Crystal; Symmetry; System; Theory; Remark; Result
Bi2LiK2Rb2Cs; R-3m; -; DFT-PBEsol; -; "C44 2.26 GPa; ω_max(Γ) of the simulation cell 424.2 1/cm; excess enthalpy over a mechanical mixture of R-3m Rb3K2LiBi2 and R-3m Cs3K2LiBi2 -2.887 meV atom⁻¹; Poisson's ratio from the Hill-averaged bulk and shear moduli 0.301"
CuAg2BaF8; I-4; Va_Ag⁰ (4-fold site), 24-atom cell, from the pure elements; r2SCAN+rVV10; doubtful: it includes the strain energy of another functional's geometry; formation enthalpy 4.37 eV